DFT results

formula	symmetry	theory	cell volume per atom [Å³/atom]
monoclinic Sn$_{2}$Ge$_{3}$Si$_{7}$	Cm, no. 8	DFT-PBEsol	22.6